Calculated properties

According to PBEsol on HSE06 geometries, Ge on Zr's site in monoclinic ZrO2 (space group P21/c) (charge +1, spin 1/2, about C1 symmetry, nucleus: Ge with 6 O at 1.85 to 2.18 Å, part of the defect, 2.88 Å from the atom with the most spin) (remark: the isotropic part lacks core polarization) has an isotropic hyperfine coupling A_iso of the ⁷³Ge nucleus of 0.77 MHz and a uniaxial part (A∥ − A_iso)/2 of the Ge-73 hyperfine tensor of -0.09 MHz.
At the PBEsol on HSE06 geometries level, the V_{Ge}-V_{Ge} complex in diamond-cubic Ge (space group Fd3̄m) (at the measured lattice, charge -3, spin 1/2, about C1 symmetry, nucleus: Ge with 3 Ge at 2.48 to 2.52 Å, 3.29 Å from the atom with the most spin) (remark: probably depends on the cell's size; sensitive to the k-mesh; the isotropic part lacks core polarization) shows an isotropic hyperfine coupling A_iso of the ⁷³Ge nucleus of -36.9 MHz and a uniaxial part (A∥ − A_iso)/2 of the Ge-73 hyperfine tensor of -1.92 MHz.
According to r2SCAN on HSE06 geometries, the Ge_{Si} defect in beta-Si₃N₄ (charge -1, spin 1/2, about Cs symmetry, nucleus: Ge with 4 N at 1.88 to 1.92 Å, part of the defect and with the most spin) (remark: this charge is never the stable one; the isotropic part lacks core polarization) has an isotropic hyperfine coupling A_iso of the ⁷³Ge nucleus of -642 MHz and a uniaxial part (A∥ − A_iso)/2 of the Ge-73 hyperfine tensor of -9.81 MHz.
According to r2SCAN on HSE06 geometries, the V_{O}-Ge_{Si} complex in low quartz (SiO₂) (charge +1, spin 1/2, about C1 symmetry, nucleus: Ge with 3 O at 1.75 Å, part of the defect and with the most spin) (remark: this charge is never the stable one; the isotropic part lacks core polarization) has an isotropic hyperfine coupling A_iso of the ⁷³Ge nucleus of -642 MHz and a uniaxial part (A∥ − A_iso)/2 of the Ge-73 hyperfine tensor of -22.2 MHz.
At the r2SCAN on HSE06 geometries level, the Hᵢ defect in α-quartz GeO₂ (charge 0, spin 1/2, about C1 symmetry, nucleus: Ge with 4 O at 1.73 to 1.75 Å, 3.21 Å from the atom with the most spin) (remark: this charge is never the stable one; the isotropic part lacks core polarization) shows an isotropic hyperfine coupling A_iso of the ⁷³Ge nucleus of -45.7 MHz and a uniaxial part (A∥ − A_iso)/2 of the Ge-73 hyperfine tensor of -0.97 MHz.
According to PBEsol on HSE06 geometries, the N_{Si} defect in zinc-blende Si₀.₅Ge₀.₅ (an ordered alloy, charge 0, spin 1/2, about Td symmetry, nucleus: Ge with 4 Si at 2.40 Å, 5.71 Å from the atom with the most spin, mean of 12 alike) (remark: the isotropic part lacks core polarization) has an isotropic hyperfine coupling A_iso of the ⁷³Ge nucleus of -1.62 MHz and a uniaxial part (A∥ − A_iso)/2 of the Ge-73 hyperfine tensor of -0.01 MHz.
At the PBEsol on HSE06 geometries level, the N_{O}-Ge_{In} complex in bixbyite In₂O₃ (space group Ia3̄) (charge +1, spin 1/2, on the In site with 6 O at a mean 2.18 Å, about C1 symmetry, nucleus: Ge with 5 O at 1.93 to 1.99 Å and 1 N at 1.96 Å, part of the defect, 1.96 Å from the atom with the most spin) (remark: this charge is never the stable one; the isotropic part lacks core polarization) shows an isotropic hyperfine coupling A_iso of the ⁷³Ge nucleus of 17.9 MHz and a uniaxial part (A∥ − A_iso)/2 of the Ge-73 hyperfine tensor of 0.25 MHz.
At the DD-PBE0 on HSE06 geometries level, the N_{Si}-Ge_{Si} complex in c-Si (charge 0, spin 1/2, about C3v symmetry, nucleus: Ge with 3 Si at 2.37 Å, part of the defect and with the most spin) (remark: sensitive to the k-mesh; the isotropic part lacks core polarization) shows an isotropic hyperfine coupling A_iso of the ⁷³Ge nucleus of -82.4 MHz and a uniaxial part (A∥ − A_iso)/2 of the Ge-73 hyperfine tensor of -22.6 MHz.